Computed values

With G₀W₀@HSE06, we obtain for Sn$_{3}$HgCs$_{2}$S$_{8}$ (space group P2$_{1}$2$_{1}$2$_{1}$) (on the r2SCAN+rVV10 structure) a theoretical band gap of 3.3 eV. Measurements on it find a band gap of 2.72 eV (orthorhombic). Calculations on EuK$_{2}$SiSe$_{5}$ (space group P2$_{1}$/c) with HSE06+D3 yield a theoretical band gap of 2.2 eV. As measured, it has a band gap of 2.0 eV (monoclinic). With r²SCANh, we obtain for orthorhombic aluminum tungstate a theoretical band gap of 6.0 eV. Calculations on mullite-type Fe$_{4}$Bi$_{2}$O$_{9}$ (on the r2SCAN+U structure) with HSE06 yield a theoretical band gap of 3.6 eV. In the lab, it shows a band gap of 2.1 eV (approximate value). With HSEsol, we obtain for CsCl-type CsI (space group Pm-3m) a theoretical band gap of 4.8 eV. Experimentally, CsI (Pm-3m) has a band gap of 6.3 eV (B2 (CsCl-type)). With B3LYP, we obtain for CdCl2-type iron(II) chloride a theoretical band gap of 3.4 eV. With PBE0, we obtain for FeSi-type manganese monosilicide a theoretical band gap of 0.0 eV. Experiment gives it a band gap of 0 eV (a metal, no gap). With HSEsol, we obtain for alpha-Sn$_{2}$Hg$_{3}$K$_{2}$S$_{8}$ a theoretical band gap of 2.3 eV. In experiments on it, the band gap is 2.4 eV (α, orthorhombic).